triclinic NiCrV₄O₁₂ [P1]; HSE06; sizes of the largest moments within atomic spheres (Cr) 2.44 μB; sizes of the largest moments within atomic spheres (Ni) 1.70 μB; sizes of the largest moments within atomic spheres (V) 0.70 μB